compound, space group, theory, average second-order on-site IFC of Mg atoms [N/m], average second-order on-site IFC of Ti atoms [N/m], average second-order on-site IFC of N atoms [N/m]
MgTi3N, Pm-3m, r²SCAN, 119, 167, 226